DFT results

At the r2SCAN meta-GGA level, an extra Pd atom in hydrogenated amorphous silicon nitride (SiN:H) with 20% H (charge 0, mean over cells' lowest sites) (remark: this method missed its lab check; the glass is a bond-switching model; the guest binds to a flaw of the glass in some cells) shows a nearest-neighbor distance of Pd of 1.76 Å.